First-principles data

- Ta2ZnO6 (space group P4_2/mnm), Ti substituting for Ta, under the most favorable growth conditions for the defect: r2SCAN with HSE06 band edges formation energy with Fermi level at valence band top (charge +1) 1.03 eV, formation energy with Fermi level at valence band top (charge -1) 2.44 eV, formation energy with Fermi level at valence band top (charge -2) 6.33 eV
- monoclinic HfO2, pair made of Nb substituting for Hf and Ba substituting for Hf: DFT (r2SCAN) transition level above valence band (-1/-2) 3.59 eV, transition level above valence band (-2/-3) 4.27 eV
- ordered Sc0.5Al0.5N (space group Pmc2_1), H interstitial defect: DD-RSH-CAM transition level above valence band (+1/-1) 2.86 eV, transition level below conduction band (+1/-1) 1.84 eV
- zinc-blende GaP (space group F-43m), pair made of S substituting for P and N substituting for P: hybrid DFT (HSE06) net spin moment (charge +1) 0 μB
- monoclinic Ga2O3, pair made of Hf substituting for Ga and Fe substituting for Ga: hybrid DFT (HSE06) transition level above valence band (+1/0) 3.23 eV, transition level below conduction band (+1/0) 0.96 eV
- 15R-SiC: DFT (r2SCAN) nearest neighbours (Si–C) 1.88 Å
- Pt3Rb2S4 (space group Fmmm), Cr substituting for Pt, crystallographic site 8e, x/a = 0.25, y/b = 0.25, z/c = 0: r2SCAN+rVV10 with HSE06 band edges (remark: further charges may be stable) transition level above valence band (+1/0) 0.46 eV, transition level below conduction band (+1/0) 1.91 eV
- MgIn2F4 (space group C2/c), (110) surface, ending in In over F, from the bulk band edges: hybrid DFT (HSE06) ionization potential 4.23 eV
- Ba2Ni2Si (space group R-3m): r2SCAN+rVV10 net moment 0.19 μB per atom
- Ta6BaO16 (space group Amm2), neutral Ba vacancy, Ba-rich: DFT (r2SCAN) defect formation energy 8.85 eV
- AlF3 (space group P4/mbm), (110) surface, ending in 2 F (out of 3 F) over F (out of 3 F) and Al2F2: DFT (r2SCAN) filled surface states above valence top 3.86 eV, empty surface states below conduction bottom 0.39 eV, tensile surface stress averaged over directions 0.9 N/m
- Y3.75Er1.25Si3 (space group P6_3/mcm), random alloy: DFT (r2SCAN) energy of formation -0.79 eV per atom
- Na2SrMgP2O8 (102) surface (space group C2/c), top layer Na (out of Na2SrMgO2), then O, O, O, P, NaSrMgO2 (out of Na2SrMgO2) and P: DFT (r2SCAN) filled surface states above valence top 0.19 eV, tensile surface stress averaged over directions 0.8 N/m
- ordered Cd0.75Zn0.25S (space group P-43m), S on the Zn site: hybrid DFT (HSE06) transition level above valence band (+2/+1) 0.17 eV, transition level below conduction band (+2/+1) 2.16 eV, transition level above valence band (+1/0) 0.89 eV, transition level below conduction band (+1/0) 1.44 eV, transition level above valence band (0/-1) 1.77 eV, transition level below conduction band (0/-1) 0.57 eV
- C14H10N6S4Zn (space group P21212), C vacancy, site 4c at 0.1 0.3 0.12: r2SCAN+rVV10 with HSE06 band edges (remark: further charges may be stable) transition level above valence band (+1/0) 0.48 eV, transition level below conduction band (+1/0) 2.16 eV
- Sc5S6 (space group C2/m), dilute Cu solute: DFT (r2SCAN) (remark: it replaces Sc; with a chemical potential of -2.12 eV for the replaced atom) heat of solution from its element 1.15 eV